Calculated properties

DFT-HSE06 predicts that Si on Hf's site next to interstitial F in monoclinic HfO2 (space group P21/c) (remark: the host may rearrange around Si_Hf–F_i(0); Si_Hf–F_i can rearrange into a lower defect; the host may rearrange around F_i(0); F_i can rearrange into a lower defect) has an association energy for neutral defects (positive if bound) of 0.90 eV.